r2SCAN+rVV10//rev-vdW-DF2 gives dissociation of adsorbed CH into C* and H* on Ru(10-11) (remark: not checked against measurements) a reaction energy (each species adsorbed separately) of -0.23 eV.

r2SCAN+rVV10//rev-vdW-DF2 gives formation of cyclo[C(CH2CH3)(O)CCCHCHCH]* and H* from cyclo[C(CH2CH3)(O)CCHCHCHCH]* on the Mo(321) facet (remark: not checked against measurements) a reaction energy (each species adsorbed separately) of -0.81 eV.